DFT results

- K2Sb2Se3S in P1: r2SCAN+rVV10 shifted to the HSE06 gap theoretical onset–gap separation (E_onset − E_gap) 0.19 eV, threshold energy for direct absorption of 10 per micrometer 2.69 eV, coefficient of direct absorption for 589 nm light 1.6 per μm, ideal solar conversion efficiency of a 0.5 micron thick PV cell without phonon-assisted absorption 19.8 %
- Ba2InGaS5 in Cmc2_1, #36: r2SCAN+rVV10 shifted to the HSE06 gap theoretical onset–gap separation (E_onset − E_gap) 0.35 eV, threshold energy for direct absorption of 10 per micrometer 3.77 eV, coefficient of direct absorption for 589 nm light 0.00 per μm, ideal solar conversion efficiency of a 0.5 micron thick PV cell without phonon-assisted absorption 4.4 %
- Os2As3P in Pm: r2SCAN shifted to the HSE06 gap theoretical onset–gap separation (E_onset − E_gap) 0.40 eV, threshold energy for direct absorption of 10 per micrometer 1.96 eV, coefficient of direct absorption for 589 nm light 14 per μm, ideal solar conversion efficiency of a 0.5 micron thick PV cell without phonon-assisted absorption 20.6 %
- TlMgTeI in P3m1, #156: r2SCAN+rVV10 shifted to the HSE06 gap theoretical onset–gap separation (E_onset − E_gap) 0.61 eV, threshold energy for direct absorption of 10 per micrometer 3.28 eV, coefficient of direct absorption for 589 nm light 0.00 per μm, ideal solar conversion efficiency of a 0.5 micron thick PV cell without phonon-assisted absorption 4.1 %